Si2Cl6/amorphous InGaZnO4 adsorption system with a bare substrate, coverage 0.86 per nm², reacted: split into Si2Cl5 (on O and Zn) and Cl (on Ga), 1 Si-Cl bond opened / r2SCAN+rVV10 (remark: not checked against measurements; one small patch, and a learned potential made the glass; other products may be lower) / reactive adsorption energy relative to the gas-phase molecule (negative = exothermic): -3.37 eV
AlCl3 adsorbed on hydroxylated wurtzite ZnO(0001) with 5.6 bridging OH per nm², coverage 0.92 per nm², reacted: split into AlCl2 (on O and Zn) and Cl (on Zn), 1 Al-Cl bond opened / ωB97M-V//r2SCAN+rVV10 (remark: not checked against measurements; the slab has an unscreened polarization field; counts from the monomer, though the vapour can be largely dimers; other products may be lower) / reactive adsorption energy relative to the gas-phase molecule (negative = exothermic): -4.98 eV
SiHCl3/Ge(100)-p(2×2), clean surface with buckled dimers, coverage 0.78 per nm², reacted: split into SiHCl2 (on Ge) and Cl (on Ge), 1 Si-Cl bond opened / r2SCAN+rVV10 (remark: this method missed its lab check; other products may be lower) / reactive adsorption energy relative to the gas-phase molecule (negative = exothermic): -1.64 eV
atomic N on the β-Si3N4(0001) surface carrying 6.0 NH2 and 6.0 NH per nm², coverage 0.67 per nm², reacted: NH (with H from the surface, on N) / ωB97M-V//r2SCAN+rVV10 (remark: not checked against measurements; other products may be lower) / reactive adsorption energy relative to the gas-phase molecule (negative = exothermic): -2.63 eV
GeCl4/Si(100)-p(2×2), clean surface with buckled dimers, coverage 0.85 per nm², reacted: split into GeCl2 (on Si) and 2 × Cl (on Si), 2 Ge-Cl bonds opened / rev-vdW-DF2//r2SCAN+rVV10 (remark: the same calculation in r2SCAN+rVV10 missed its lab check; other products may be lower) / reactive adsorption energy relative to the gas-phase molecule (negative = exothermic): -4.89 eV
HI/a-Al2O3 with 7.2 surface OH groups per nm², coverage 0.90 per nm², reacted: split into I (unbound) and H (on O), 1 I-H bond opened / rev-vdW-DF2//r2SCAN+rVV10 (remark: not checked against measurements; one small patch, and a learned potential made the glass; the surface is metastable, as it has a lower form; other products may be lower) / reactive adsorption energy relative to the gas-phase molecule (negative = exothermic): -1.19 eV
MoF6 adsorbed on bare Mo(110), coverage 0.89 per nm², reacted: split into MoF4 (on Mo) and 2 × F (on Mo), 2 Mo-F bonds opened / vdW-DF2 (remark: the same calculation in r2SCAN+rVV10 missed its lab check; other products may be lower) / reactive adsorption energy relative to the gas-phase molecule (negative = exothermic): -5.05 eV
atomic O adsorbed on Ru(0001), with a full layer of H in fcc hollows, coverage 0.99 per nm², reacted: OH (with H from the surface, on Ru) / r2SCAN+rVV10 (remark: not checked against measurements; other products may be lower) / reactive adsorption energy relative to the gas-phase molecule (negative = exothermic): -4.90 eV
AlMe3 adsorbed on α-cristobalite SiO2(101) with 4.9 Cl per nm², coverage 0.61 per nm², reacted: split into AlC2H6Cl (with Cl from the surface, unbound) and CH3 (on Si), 1 Al-C bond opened / r2SCAN+rVV10 (remark: not checked against measurements; counts from the monomer, though the vapour can be largely dimers; other products may be lower) / reactive adsorption energy relative to the gas-phase molecule (negative = exothermic): -1.48 eV
NF3 on bare beta-Ga2O3(010), coverage 0.73 per nm², reacted: split into NO (with O from the surface, unbound) and 3 × F (on Ga), 3 F-N bonds opened / r2SCAN+rVV10 (remark: not checked against measurements; the surface is metastable, as it has a lower form; other products may be lower) / reactive adsorption energy relative to the gas-phase molecule (negative = exothermic): -7.70 eV
HCl on an AlN(10-10) slab terminated by one NH2 per top Al atom and one H per top N atom, coverage 1.08 per nm², reacted: split into Cl (unbound) and H (on N), 1 Cl-H bond opened / RPBE-D3//r2SCAN+rVV10 (remark: not checked against measurements; other products may be lower) / reactive adsorption energy relative to the gas-phase molecule (negative = exothermic): -1.46 eV
SiH4/IrO2(110), clean surface, coverage 0.83 per nm², reacted: split into SiH2 (on Ir and O), H (on O) and H (on Ir), 2 Si-H bonds opened / rev-vdW-DF2 (remark: the same calculation in r2SCAN+rVV10 missed its lab check; the thin slab distorts; other products may be lower) / reactive adsorption energy relative to the gas-phase molecule (negative = exothermic): -4.33 eV
SiH3(NMe2) adsorbed on bare Cu2O(111), coverage 0.81 per nm², reacted: split into SiC2H8N (on Cu and O) and H (on Cu), 1 Si-H bond opened / HSE06-D3//r2SCAN+rVV10 (remark: not checked against measurements; other products may be lower) / reactive adsorption energy relative to the gas-phase molecule (negative = exothermic): -2.82 eV
InMe3 adsorbed on Si0.5Ge0.5(100)-(2×1), with one Cl on each dimer atom, coverage 0.82 per nm², reacted: split into InCH3Cl (with Cl from the surface, on Si) and C2H6 (unbound), 2 In-C bonds opened and 1 C-C bond formed / rev-vdW-DF2//r2SCAN+rVV10 (remark: not checked against measurements; one random arrangement of the alloy; other products may be lower) / reactive adsorption energy relative to the gas-phase molecule (negative = exothermic): -1.72 eV
adsorbed SiH4 on rutile TiO2(110) after chlorination to 2.6 terminal plus 2.6 bridging Cl per nm², coverage 0.87 per nm², reacted: split into SiH2Cl (with Cl from the surface, on O) and H2 (unbound), 2 Si-H bonds opened and 1 H-H bond formed / HSE06-D3//r2SCAN+rVV10 (remark: not checked against measurements; depends on the slab's thickness; other products may be lower) / reactive adsorption energy relative to the gas-phase molecule (negative = exothermic): -1.31 eV
Si(nPr)Cl3 adsorbed on bare β-Mo2N(001), coverage 0.69 per nm², reacted: split into SiC3H7Cl2 (on Mo) and Cl (on Mo), 1 Si-Cl bond opened / vdW-DF2 (remark: the same calculation in r2SCAN+rVV10 missed its lab check; the surface is metastable, as it has a lower form; other products may be lower) / reactive adsorption energy relative to the gas-phase molecule (negative = exothermic): -2.90 eV